Relaxed structures from a DFT study of a Si vacancy near the interface of SiO2 on 4H-SiC(1-100)

They can include metastable forms and reference structures, such as a clean host or a free molecule. Learned potentials proposed many of the starting structures, and made any amorphous part.

A periodic cell (C80H4O69Si111, charge +2), relaxed in r2SCAN:
264
Lattice="12.3112 0 0 0 10.0772 0 -0.1149 0.7693 25.09" pbc="T T T"
Si 7.629 5.158 0.171
Si 4.534 5.267 0.159
C 7.766 7.062 0.201
C 1.494 7.17 0.237
C 4.61 7.18 0.15
H 3.038 10.015 0.17
Si 10.754 5.133 0.338
Si 1.483 5.281 0.301
C 10.746 7.024 0.372
C 6.082 4.564 1.045
Si 6.168 7.762 1.04
Si 12.298 2.64 1.15
Si 6.103 2.681 1.125
Si 3.031 2.77 1.106
C 9.158 4.53 1.125
Si 3.06 7.749 1.116
Si 9.191 2.686 1.217
C 12.304 4.525 1.171
C 3.039 4.663 1.176
Si 9.218 7.748 1.192
Si 12.287 7.749 1.176
C 3.047 9.617 1.196
C 6.172 9.644 1.155
C 9.197 9.643 1.176
C 12.238 9.627 1.191
Si 1.501 0.181 2.03
Si 4.599 0.19 2.006
C 1.532 2.074 2.025
C 4.556 2.087 1.995
Si 7.67 0.177 2.078
Si 10.728 0.175 2.087
C 7.639 2.074 2.063
C 10.747 2.07 2.073
Si 3.047 5.236 2.928
Si 6.117 5.204 2.854
Si 9.188 5.201 2.904
Si 12.283 5.189 2.937
C 3.057 7.123 2.916
C 6.154 7.103 2.85
C 12.29 7.089 2.946
C 9.212 7.096 2.953
Si 1.513 2.689 3.799
Si 4.574 2.689 3.776
Si 7.659 2.69 3.814
Si 10.745 2.692 3.828
C 1.514 4.58 3.836
C 4.589 4.581 3.788
C 7.648 4.579 3.797
C 10.732 4.58 3.823
Si 1.518 7.733 3.813
Si 4.608 7.737 3.763
Si 7.667 7.723 3.801
Si 10.752 7.722 3.831
C 1.503 9.619 3.822
C 4.599 9.622 3.801
C 7.673 9.609 3.846
C 10.74 9.61 3.855
Si 3.052 0.16 4.684
Si 6.127 0.165 4.693
Si 9.207 0.171 4.726
Si 12.283 0.172 4.715
C 3.046 2.056 4.686
C 6.116 2.058 4.679
C 9.202 2.069 4.72
C 12.286 2.071 4.713
Si 4.589 5.21 5.54
Si 1.494 5.213 5.595
Si 7.673 5.215 5.564
Si 10.739 5.217 5.595
C 1.517 7.103 5.616
C 4.601 7.102 5.567
C 7.667 7.103 5.598
C 10.749 7.106 5.619
Si 3.033 2.668 6.438
Si 6.133 2.668 6.43
C 6.11 4.56 6.438
Si 9.211 2.695 6.485
Si 12.276 2.694 6.479
C 3.06 4.561 6.461
C 9.199 4.587 6.493
C 12.276 4.586 6.512
Si -0.028 7.736 6.501
Si 3.069 7.718 6.469
Si 6.128 7.725 6.46
Si 9.21 7.739 6.488
C -0.028 9.621 6.503
C 3.048 9.604 6.486
C 6.134 9.608 6.487
C 9.214 9.625 6.508
C 4.587 2.039 7.295
C 1.502 2.069 7.362
C 7.66 2.072 7.357
C 10.749 2.084 7.403
Si 1.507 10.249 7.372
Si 4.591 10.2 7.356
Si 7.674 10.254 7.367
Si 10.753 10.261 7.395
Si 3.025 5.186 8.2
Si 6.158 5.208 8.155
Si 9.203 5.235 8.26
Si 12.267 5.23 8.286
C -0.029 7.118 8.303
C 3.081 7.063 8.291
C 6.132 7.075 8.266
C 9.208 7.124 8.28
Si 4.584 2.644 9.009
Si 1.488 2.685 9.127
Si 7.662 2.703 9.118
C 7.608 4.59 9.115
Si 10.751 2.714 9.186
C 1.54 4.575 9.171
C 10.725 4.611 9.223
Si 4.622 7.636 9.193
Si 1.518 7.741 9.166
Si 7.682 7.756 9.165
Si 10.734 7.758 9.196
C 1.516 9.631 9.163
C 4.599 9.552 9.159
C 7.671 9.644 9.151
C 10.758 9.644 9.184
C 3.074 2.077 9.914
C 6.08 2.113 9.955
C 9.187 2.097 10.031
Si 3.073 10.215 10.022
Si 6.119 10.255 10.006
C -0.009 2.104 10.11
Si -0.02 10.276 10.093
Si 9.219 10.287 10.054
Si 7.581 5.297 10.842
Si 1.574 5.285 10.924
C 1.533 7.155 10.947
C 7.691 7.168 10.949
Si 10.721 5.284 11.024
C 10.72 7.174 11.012
C 4.689 6.891 11.075
C 4.685 5.385 11.457
Si 3.119 2.754 11.612
Si 6.001 2.731 11.712
C 3.314 4.717 11.693
Si 9.198 2.72 11.801
C 9.062 4.597 11.768
C 5.997 4.676 11.806
Si 3.103 7.699 11.816
Si -0.023 7.79 11.835
C 3.1 9.569 11.801
C 6.128 9.674 11.771
C 9.22 9.731 11.846
Si 0.001 2.781 11.919
C 0.005 4.672 11.911
Si 6.204 7.794 11.878
Si 9.191 7.852 11.9
C -0.007 9.655 11.898
C 1.657 2.116 12.625
C 4.523 2.092 12.623
C 7.561 2.18 12.601
C 10.738 2.132 12.716
Si 1.588 10.254 12.697
Si 4.601 10.279 12.683
Si 7.641 10.361 12.675
Si 10.765 10.328 12.808
O 8.605 5.012 13.122
O 3.251 6.998 13.304
O -0.038 7.113 13.325
Si 3.054 5.401 13.512
O 6.417 7.51 13.495
O 8.994 7.603 13.527
Si 7.099 4.505 13.57
Si 0.099 5.512 13.614
H 10.683 2.52 13.745
O 2.136 2.556 13.945
O 7.234 2.887 13.856
O 1.597 5.214 14.139
H 4.635 9.821 14.085
Si 3.773 2.783 14.166
O 1.751 9.781 14.23
O 7.611 9.764 14.19
O 4.038 4.416 14.337
Si 7.684 8.134 14.374
O 10.814 9.858 14.367
O 11.399 5.078 14.781
O 6.596 5.166 14.897
O 4.22 2.096 15.521
Si 1.766 9.047 15.683
O 2.797 7.788 15.754
O 0.241 8.548 15.931
Si 11.19 9.436 15.902
O 7.66 7.845 15.953
Si 11.328 4.699 16.367
Si 6.089 5.206 16.446
O 11.009 3.115 16.457
O 5.062 6.455 16.482
O 9.961 8.694 16.601
O 11.532 0.643 16.79
O 2.272 10.143 16.771
Si 3.976 7.576 16.869
Si 4.188 2.868 16.959
O 5.475 3.819 16.997
O 2.94 3.891 17.059
O 0.448 4.963 17.112
O 10.11 5.484 17.054
O 4.611 9.074 17.128
O 7.426 5.308 17.283
Si 8.521 8.377 17.273
Si 11.694 2.058 17.479
O 0.931 2.46 17.711
Si 1.526 3.963 17.83
Si 3.567 10.186 17.768
O 4.146 1.612 17.977
Si 8.813 5.555 18.029
O 7.777 9.661 17.967
O 3.228 7.138 18.236
O 8.698 7.164 18.364
O 11.024 2.146 18.934
O 8.918 4.377 19.15
O 3.156 9.618 19.226
O 1.817 4.372 19.358
Si 8.024 10.224 19.509
Si 3.321 8.037 19.589
O 9.596 9.798 19.616
O 7.901 1.804 19.782
O 4.815 7.801 20.146
Si 8.576 3.26 20.319
O 11.691 8.161 20.346
Si 11.288 2.165 20.537
O 2.083 7.607 20.503
O 7.017 9.333 20.475
Si 10.675 9.381 20.744
Si 1.211 4.347 20.86
O 11.541 0.646 21.05
O 0.221 3.078 20.993
O 9.918 2.805 21.11
O 0.38 5.733 21.06
Si 0.599 7.34 21.076
Si 6.116 8.079 21.062
O 6.942 6.687 21.223
O 7.786 4.19 21.426
O 2.447 4.146 21.925
O 9.675 8.988 21.946
Si 7.802 5.655 22.148
O 9.243 6.43 22.352
O 5.503 8.335 22.534
O 0.596 7.886 22.587
Si 9.378 7.897 23.063
O 2.934 8.942 23.109
Si 2.747 4.496 23.472
Si 1.403 8.78 23.638
Si 4.473 8.918 23.604
O 4.097 5.406 23.747
O 7.308 5.469 23.701
O 0.779 10.298 23.688
O 4.954 10.486 23.742
O 7.646 0.888 23.853
O 10.497 0.859 23.886
O 1.459 5.405 23.898
O 8.003 8.246 23.908
H 10.698 5.479 24.021
O 10.652 8.127 24.05
Si 6.17 1.107 24.541
Si 11.986 1.028 24.554
Si 9.071 1.194 24.588
O 2.861 3.248 24.555
O 5.962 2.717 24.741
O -0.093 2.647 24.765
O 9.082 2.816 24.81

A periodic cell (C80H4O69Si111, charge +3, net moment 1 μB), relaxed in r2SCAN:
264
Lattice="12.3112 0 0 0 10.0772 0 -0.1149 0.7693 25.09" pbc="T T T"
C 7.806 7.056 0.141
C 4.626 7.202 0.143
Si 7.621 5.143 0.158
Si 4.529 5.286 0.163
C 1.485 7.194 0.228
H 3.04 10.049 0.166
Si 10.737 5.12 0.334
Si 1.482 5.302 0.303
C 10.73 7.02 0.328
Si 6.096 2.704 1.138
Si 3.03 2.799 1.118
C 9.146 4.549 1.135
C 6.079 4.591 1.053
Si 3.058 7.782 1.123
Si 6.154 7.801 1.074
Si 9.18 2.702 1.231
Si 12.296 2.664 1.155
C 12.297 4.554 1.173
C 3.038 4.693 1.187
Si 9.211 7.81 1.224
Si 12.29 7.793 1.185
C 3.047 9.649 1.19
C 6.176 9.671 1.156
C 9.195 9.675 1.175
C 12.232 9.658 1.187
Si 1.502 0.215 2.035
Si 4.592 0.224 2.019
C 1.53 2.107 2.033
C 4.554 2.12 2.011
Si 7.662 0.212 2.095
Si 10.728 0.209 2.098
C 7.631 2.102 2.08
C 10.743 2.099 2.077
Si 6.109 5.232 2.874
Si 9.17 5.224 2.918
Si 12.274 5.218 2.945
Si 3.045 5.27 2.944
C 6.151 7.134 2.855
C 9.2 7.125 2.941
C 12.273 7.12 2.935
C 3.052 7.159 2.913
Si 1.512 2.725 3.816
Si 4.571 2.731 3.802
Si 7.647 2.724 3.84
Si 10.737 2.72 3.837
C 1.508 4.616 3.841
C 4.585 4.622 3.814
C 7.634 4.613 3.82
C 10.717 4.609 3.822
Si 1.508 7.77 3.812
Si 4.597 7.776 3.778
Si 7.657 7.759 3.818
Si 10.743 7.755 3.841
C 1.499 9.656 3.818
C 4.596 9.663 3.804
C 7.666 9.643 3.852
C 10.731 9.639 3.856
Si 3.046 0.21 4.692
Si 6.12 0.212 4.711
Si 9.2 0.2 4.74
Si 12.278 0.204 4.719
C 3.046 2.104 4.709
C 6.108 2.106 4.713
C 9.196 2.097 4.73
C 12.279 2.1 4.712
Si 1.489 5.249 5.607
Si 7.641 5.245 5.607
Si 10.72 5.241 5.6
Si 4.585 5.252 5.587
C 1.498 7.142 5.597
C 4.591 7.147 5.57
C 7.66 7.136 5.594
C 10.731 7.131 5.613
Si 3.038 2.722 6.479
Si 6.119 2.726 6.482
Si 9.203 2.715 6.502
Si 12.269 2.721 6.48
C 3.049 4.614 6.498
C 6.095 4.615 6.521
C 9.184 4.607 6.505
C 12.255 4.612 6.496
Si 3.044 7.775 6.454
Si 6.126 7.772 6.46
Si 9.196 7.759 6.496
Si 12.268 7.761 6.495
C 9.205 9.644 6.515
C 12.274 9.646 6.497
C 3.045 9.662 6.478
C 6.123 9.658 6.489
C 1.491 2.099 7.359
C 4.588 2.125 7.376
C 7.657 2.089 7.377
C 10.747 2.098 7.402
Si 1.498 10.283 7.367
Si 4.584 10.286 7.363
Si 7.665 10.272 7.381
Si 10.747 10.276 7.397
Si 2.98 5.274 8.244
C 3.031 7.147 8.238
C 6.139 7.146 8.237
Si 9.196 5.242 8.279
Si 12.236 5.24 8.269
Si 6.095 5.278 8.286
C 9.193 7.129 8.285
C 12.257 7.13 8.286
Si 1.477 2.706 9.122
Si 4.574 2.746 9.137
Si 7.669 2.698 9.138
C 1.471 4.604 9.14
Si 4.601 7.733 9.095
Si 1.492 7.775 9.138
C 4.59 9.622 9.133
Si 10.755 2.711 9.185
C 7.62 4.589 9.153
C 10.713 4.606 9.218
Si 7.655 7.748 9.159
Si 10.721 7.756 9.191
C 7.668 9.637 9.169
C 10.755 9.64 9.181
C 1.495 9.652 9.15
C 4.542 4.711 9.328
C 3.046 2.058 9.912
C 6.117 2.123 10.025
C 9.204 2.066 10.031
Si 3.053 10.243 10
Si 6.116 10.26 10.019
C -0.01 2.107 10.112
Si -0.026 10.281 10.087
Si 9.219 10.256 10.055
C 4.201 5.392 10.631
C 4.548 6.894 10.826
Si 7.723 5.199 10.883
Si 1.46 5.28 10.877
C 1.495 7.151 10.92
Si 10.748 5.251 11.014
C 7.643 7.072 10.963
C 10.701 7.139 11.006
Si 3.104 2.76 11.574
C 3.227 4.729 11.56
Si 3.085 7.72 11.747
Si 9.269 2.622 11.8
Si 6.158 2.698 11.8
C 9.167 4.503 11.82
Si 6.117 7.688 11.849
Si -0.04 7.779 11.824
C 3.095 9.586 11.772
C 6.104 9.595 11.761
C 9.228 9.653 11.842
Si 0.021 2.755 11.928
C -0.007 4.649 11.918
Si 9.172 7.783 11.902
C -0.005 9.639 11.883
C 1.684 2.109 12.632
C 4.564 2.151 12.592
C 7.677 2.033 12.664
C 10.783 2.068 12.731
Si 1.591 10.244 12.687
Si 7.651 10.231 12.668
Si 4.6 10.291 12.656
Si 10.78 10.27 12.811
O 8.827 4.847 13.216
O 3.356 7.022 13.214
O -0.049 7.107 13.315
Si 3.111 5.426 13.361
O 6.346 7.397 13.467
O 8.938 7.489 13.513
Si 0.141 5.512 13.607
Si 7.399 4.237 13.737
H 10.697 2.455 13.757
O 2.165 2.554 13.95
O 7.498 2.632 14.008
O 1.67 5.251 14.043
Si 3.798 2.818 14.138
H 4.613 9.885 14.074
O 4.091 4.448 14.205
O 7.569 9.64 14.179
O 1.745 9.732 14.206
Si 7.623 8.014 14.359
O 10.817 9.798 14.365
O 11.476 5.059 14.794
O 6.717 5.003 14.919
O 4.271 2.135 15.484
O 2.8 7.728 15.724
Si 1.774 8.995 15.657
O 7.646 7.751 15.944
O 0.249 8.508 15.933
Si 11.194 9.389 15.903
O 11.044 3.077 16.435
Si 11.364 4.663 16.369
O 5.084 6.392 16.399
Si 6.119 5.149 16.451
O 9.953 8.642 16.576
O 2.299 10.099 16.727
O 11.521 0.596 16.8
Si 3.994 7.508 16.82
Si 4.209 2.834 16.953
O 5.496 3.784 17.032
O 10.121 5.433 17.037
O 2.959 3.85 17.069
O 0.468 4.925 17.14
O 4.632 9.006 17.078
Si 8.518 8.322 17.248
O 7.433 5.281 17.314
Si 11.711 2.019 17.47
O 0.951 2.41 17.709
Si 3.595 10.126 17.718
Si 1.545 3.914 17.841
O 4.18 1.549 17.93
O 7.775 9.611 17.942
Si 8.839 5.521 18.029
O 3.277 7.069 18.208
O 8.724 7.129 18.359
O 11.039 2.14 18.925
O 8.944 4.347 19.154
O 3.177 9.561 19.175
O 1.827 4.326 19.372
Si 8.027 10.191 19.474
Si 3.335 7.986 19.552
O 9.602 9.776 19.588
O 7.904 1.771 19.753
O 4.816 7.762 20.151
Si 8.581 3.22 20.303
O 11.699 8.134 20.323
Si 11.294 2.147 20.527
O 2.092 7.58 20.477
O 7.029 9.301 20.456
Si 10.692 9.364 20.701
Si 1.213 4.326 20.867
O 0.212 3.066 21.014
Si 6.118 8.063 21.049
O 11.556 10.699 21.026
O 9.912 2.756 21.108
O 0.39 5.72 21.069
Si 0.611 7.325 21.061
O 6.943 6.669 21.231
O 7.784 4.153 21.413
O 2.445 4.138 21.94
O 9.694 8.971 21.918
Si 7.792 5.614 22.13
O 9.239 6.398 22.34
O 5.527 8.351 22.529
O 0.59 7.904 22.571
Si 9.371 7.87 23
O 2.942 8.95 23.104
Si 2.747 4.508 23.478
Si 1.406 8.799 23.618
Si 4.484 8.937 23.588
O 7.311 5.45 23.692
O 0.774 10.314 23.683
O 4.958 10.505 23.737
O 4.095 5.425 23.753
O 7.645 0.902 23.854
O 10.495 0.88 23.884
O 1.461 5.425 23.903
O 8.025 8.256 23.911
H 10.68 5.476 24.014
O 10.591 8.153 24.066
Si 6.168 1.133 24.539
Si 11.987 1.057 24.547
Si 9.069 1.225 24.581
O 2.863 3.27 24.571
O -0.095 2.674 24.767
O 5.963 2.74 24.751
O 9.073 2.842 24.818

A periodic cell (C80H4O69Si111, charge +2), relaxed in r2SCAN:
264
Lattice="12.3112 0 0 0 10.0772 0 -0.1149 0.7693 25.09" pbc="T T T"
Si 7.626 5.19 0.201
Si 4.532 5.308 0.184
C 7.758 7.096 0.208
C 1.493 7.212 0.243
C 4.606 7.221 0.157
H 3.036 10.065 0.177
Si 1.485 5.322 0.319
Si 10.754 5.174 0.362
C 10.743 7.066 0.376
Si 6.095 2.722 1.141
Si 3.03 2.815 1.139
C 6.076 4.607 1.068
C 9.156 4.573 1.144
Si 3.057 7.797 1.129
Si 6.162 7.804 1.053
Si 9.186 2.729 1.23
Si 12.299 2.684 1.164
C -0.003 4.57 1.188
C 3.038 4.709 1.198
Si 9.214 7.792 1.196
Si 12.284 7.794 1.182
C 3.044 9.665 1.202
C 6.167 9.687 1.162
C 9.193 9.687 1.181
C 12.237 9.672 1.197
Si 1.5 0.23 2.043
Si 4.594 0.239 2.022
C 1.53 2.122 2.046
C 4.554 2.137 2.02
Si 7.665 0.225 2.086
Si 10.725 0.22 2.094
C 7.633 2.121 2.075
C 10.745 2.114 2.076
Si 9.182 5.249 2.923
Si 6.108 5.255 2.883
C 12.288 7.138 2.949
C 3.054 7.176 2.925
C 6.146 7.154 2.86
Si 12.29 5.238 2.958
Si 3.046 5.289 2.957
C 9.208 7.145 2.953
Si 1.512 2.744 3.825
Si 7.649 2.744 3.83
Si 10.741 2.74 3.831
Si 4.569 2.75 3.806
C 4.583 4.641 3.826
C 7.641 4.632 3.816
C 10.732 4.628 3.825
Si 1.513 7.786 3.824
Si 4.601 7.793 3.78
Si 7.663 7.776 3.805
Si 10.749 7.77 3.834
C 1.5 9.673 3.831
C 4.593 9.681 3.811
C 7.665 9.663 3.85
C 1.519 4.635 3.869
C 10.735 9.657 3.857
Si 3.046 0.227 4.7
Si 6.122 0.232 4.703
Si 9.202 0.221 4.728
Si 12.277 0.221 4.721
C 3.044 2.124 4.718
C 6.108 2.125 4.705
C 9.198 2.118 4.72
C 12.276 2.119 4.716
Si 1.511 5.267 5.642
Si 4.581 5.273 5.595
Si 7.66 5.272 5.589
Si 10.742 5.264 5.594
C 1.512 7.161 5.619
C 4.594 7.168 5.581
C 7.666 7.162 5.591
C 10.748 7.153 5.616
Si 3.034 2.747 6.485
Si 6.117 2.747 6.466
Si 9.206 2.745 6.483
Si 12.264 2.742 6.48
C 6.104 4.636 6.491
C 9.207 4.635 6.481
C 12.269 4.633 6.518
Si 3.054 7.789 6.477
Si 6.132 7.799 6.455
Si 9.207 7.787 6.48
Si 12.279 7.779 6.505
C 3.045 9.676 6.491
C 6.125 9.685 6.486
C 9.207 9.673 6.507
C 12.272 9.664 6.505
C 3.068 4.64 6.558
Si 4.585 0.232 7.361
Si 7.668 0.236 7.363
Si 10.743 0.228 7.395
C 1.479 2.104 7.355
C 7.66 2.127 7.354
C 10.739 2.127 7.404
C 4.579 2.151 7.363
Si 1.495 10.287 7.375
Si 6.157 5.301 8.228
Si 9.225 5.273 8.243
C 6.155 7.172 8.235
Si 3.057 5.292 8.348
Si 12.264 5.263 8.297
C -0.037 7.151 8.305
C 3.054 7.166 8.28
C 9.21 7.165 8.265
Si 1.458 2.719 9.101
Si 7.658 2.749 9.109
Si 4.584 2.775 9.121
C 7.667 4.643 9.075
Si 4.622 7.758 9.11
Si 7.684 7.819 9.136
C 4.592 9.641 9.134
C 7.675 9.692 9.148
Si 10.736 2.748 9.186
C 1.49 4.606 9.178
C 10.727 4.64 9.226
Si 1.511 7.75 9.175
Si 10.726 7.789 9.178
C 1.492 9.646 9.175
C 10.745 9.677 9.185
C 4.642 4.743 9.402
C 3.021 2.092 9.897
C 6.093 2.107 9.937
C 9.176 2.133 10.034
Si 3.051 10.268 9.993
Si 6.119 10.307 9.986
C -0.039 2.126 10.119
Si -0.035 10.297 10.088
Si 9.21 10.326 10.052
C 5.037 5.426 10.742
Si 7.669 5.339 10.767
C 4.759 6.926 10.893
C 7.694 7.209 10.929
Si 1.496 5.09 10.996
Si 10.699 5.295 11.022
C 1.56 7.052 10.983
C 10.708 7.185 10.986
Si 2.855 2.838 11.544
Si 5.972 2.794 11.627
C 6.047 4.71 11.642
Si 3.151 7.665 11.724
Si 9.15 2.735 11.804
C 9.059 4.62 11.777
Si -0.037 7.763 11.818
Si 6.188 7.844 11.845
C 3.102 9.58 11.756
C 6.091 9.737 11.766
Si 12.223 2.744 11.945
Si 9.183 7.881 11.878
C -0.02 9.636 11.891
C 9.197 9.755 11.851
C 12.222 4.641 11.991
C 4.392 2.338 12.535
C 7.487 2.223 12.578
Si 4.546 10.429 12.625
C 1.543 2.06 12.682
C 10.662 2.103 12.746
Si 1.58 10.198 12.681
Si 7.604 10.409 12.672
Si 10.745 10.305 12.818
O 8.579 5.077 13.107
O 3.344 7.063 13.229
O 12.102 7.125 13.32
Si 7.023 4.615 13.422
O 6.395 7.555 13.469
O 8.984 7.637 13.513
Si -0.023 5.539 13.652
H 10.636 2.504 13.769
O 7.144 3.003 13.784
O 2.006 2.719 13.913
Si 3.63 3.06 14.075
H 4.59 10.071 14.057
O 1.802 9.493 14.16
O 7.593 9.798 14.191
O 1.447 5.517 14.33
Si 7.67 8.167 14.339
O 3.814 4.697 14.409
Si 2.924 6.049 14.375
O 10.877 9.81 14.388
O 11.332 5.038 14.848
O 6.432 5.206 14.764
O 4.133 2.26 15.36
Si 1.764 8.787 15.588
O 2.915 7.294 15.66
O 7.65 7.838 15.915
O 0.259 8.331 15.91
Si 11.232 9.325 15.9
O 11.161 2.989 16.448
Si 11.446 4.586 16.409
Si 6.262 5.019 16.358
O 9.986 8.626 16.619
O 5.209 6.221 16.698
O 2.394 9.775 16.671
O 11.704 10.564 16.811
Si 4.302 2.789 16.871
O 5.672 3.628 16.926
O 7.73 5.092 16.936
Si 4.12 7.331 16.957
O 4.701 8.843 17.012
O 0.621 4.825 17.061
O 3.136 3.85 17.232
Si 8.516 8.307 17.245
O 10.346 5.366 17.277
Si 11.853 1.93 17.467
Si 3.692 9.998 17.647
O 4.281 1.413 17.727
O 1.11 2.321 17.661
Si 1.65 3.843 17.869
Si 8.895 5.437 17.986
O 7.783 9.581 17.97
O 3.196 7.066 18.233
O 8.639 7.037 18.282
O 11.194 2.087 18.919
O 8.804 4.301 19.139
O 3.281 9.546 19.135
O 1.807 4.271 19.405
Si 8.022 10.158 19.514
Si 3.335 7.982 19.597
O 9.604 9.766 19.606
O 7.872 1.735 19.8
O 4.824 7.695 20.125
Si 8.545 3.198 20.334
O 11.675 8.119 20.355
Si 11.327 2.12 20.54
O 2.064 7.638 20.48
O 7.01 9.256 20.459
Si 10.67 9.35 20.752
Si 1.215 4.313 20.914
O 9.928 2.747 21.04
O 0.215 3.054 21.073
O 0.412 5.721 21.069
Si 0.595 7.331 21.097
Si 6.109 8.016 21.076
O 11.556 10.678 21.055
O 6.925 6.624 21.251
O 7.815 4.14 21.472
O 9.65 8.978 21.938
O 2.459 4.144 21.964
Si 7.812 5.618 22.185
O 9.238 6.427 22.36
O 5.458 8.328 22.51
O 0.608 7.907 22.589
Si 9.359 7.899 23.074
O 2.929 8.984 23.109
Si 2.755 4.524 23.51
Si 1.401 8.816 23.649
Si 4.468 8.944 23.61
O 7.318 5.463 23.734
O 0.764 10.329 23.685
O 4.978 10.503 23.726
O 4.103 5.439 23.767
O 7.646 0.929 23.859
O 10.495 0.905 23.889
O 1.467 5.442 23.913
O 7.978 8.254 23.899
H 10.698 5.515 24.046
O 10.636 8.152 24.047
Si 6.169 1.143 24.552
Si 11.984 1.07 24.565
Si 9.07 1.24 24.6
O 2.865 3.281 24.588
O -0.087 2.689 24.774
O 5.949 2.752 24.754
O 9.077 2.862 24.818
